We ran DFT-LDA on 1L-NbOI₂ (NbOI₂-type) (ε_biaxial = +1%, homogeneous +P to −P switching, clamped cell) (remark: not checked against measurements) and found that its ferroelectric switching barrier is 1.07 meV per 8-atom cell.